Calculated properties

Within PBEsol, Al3Fe4Ge in Im-3m is found to have a mixing energy relative to FeAl and FeGe in the Pm-3m structure of -45.99 meV atom⁻¹, a ν (Hill average) of 0.256, a polycrystalline longitudinal sound velocity of 7.237 km/s, a transverse wave speed cT in a polycrystalline solid of 4.144 km/s and a Debye temperature derived from elastic moduli of 609.1 K.